Simulation summary

Formula  System  Functional  Remark  Dissociation energy D_0 [eV]
the gas-phase dissociation ZnMe2(thf)⁺ → ZnMe2 + THF⁺  thf: tetrahydrofuran  ωB97M-V//ωB97X-D3(BJ)  not checked against measurements  1.79